HfZrO4 in Pc, Al on Zr's site next to W on Hf's site, polar orthorhombic phase, Hf and Zr in alternate (001) planes, charge -2, spin 3/2, about C1 symmetry, nucleus: Zr with 7 O at 2.02 to 2.41 Å, 3.06 Å from the atom with the most spin; PBEsol on HSE06 geometries (remark: not checked against measurements); quadrupolar coupling constant of ⁹¹Zr: 28.6 MHz
monoclinic ZrO₂, Ga_Zr, charge 0, spin 1/2, about C1 symmetry, nucleus: Zr with 7 O at 2.05 to 2.29 Å, 2.29 Å from the atom with the most spin; DD-PBE0 on HSE06 geometries (remark: a lower, rearranged state exists); quadrupolar coupling constant of ⁹¹Zr: -35.1 MHz; spin density integrated over the atom's Voronoi cell: -0.012 electrons